Calculated properties

r2SCAN run on magnesium- and silicon-codoped wurtzite Al₀.₇₅Sc₀.₂₅N, with 8.33% and 8.33% of cation sites occupied, respectively, zero pressure, one Al₂₈Sc₁₂Si₄Mg₄N₄₈ SQS, single-domain state (remark: not checked against measurements) finished: stiffness matrix element C11 = 317 GPa, stiffness matrix element C12 = 142 GPa, stiffness matrix element C13 = 122 GPa, stiffness matrix element C33 = 240 GPa, stiffness matrix element C44 = 103 GPa
PBEsol run on polar Pca2₁ HfO₂ containing Ca on 3.12% of cation sites together with compensating O-site vacancies on 1.56% of O sites, ε_biax = +1%, (111) film, one Hf₃₁CaO₆₃ SQS, monodomain, axes: 1 long, 3 along P (P = 0 in fluorite) (remark: not checked against measurements) finished: stiffness matrix element C11 = 344 GPa, stiffness matrix element C22 = 375 GPa, stiffness matrix element C33 = 375 GPa, stiffness matrix element C23 = 122 GPa, stiffness matrix element C13 = 104 GPa, stiffness matrix element C12 = 132 GPa
PBEsol run on polar Pca2₁ Hf₀.₅Zr₀.₅O₂ containing Y on 12.5% of cation sites together with compensating O-site vacancies on 3.12% of O sites, ε_biax = 0%, (001) film, one Hf₁₄Zr₁₄Y₄O₆₂ SQS, monodomain, axes: 1 long, 3 along P (P = 0 in fluorite) (remark: not checked against measurements) finished: stiffness matrix element C11 = 323 GPa, stiffness matrix element C22 = 367 GPa, stiffness matrix element C33 = 371 GPa, stiffness matrix element C23 = 130 GPa, stiffness matrix element C13 = 114 GPa, stiffness matrix element C12 = 140 GPa
r²SCAN+rVV10 run on wurtzite Al0.67Sc0.33N with B on 8.33% of the cation sites, (0001) film at -1% biaxial strain, one quasi-random Al28Sc16B4N48 cell, single domain (remark: not checked against measurements) finished: stiffness matrix element C11 = 309 GPa, stiffness matrix element C12 = 160 GPa, stiffness matrix element C13 = 126 GPa, stiffness matrix element C33 = 211 GPa, stiffness matrix element C44 = 90 GPa